* C2CuTi3 (P63/mmc): DFT-r2SCAN formation energy per atom -0.7 eV per atom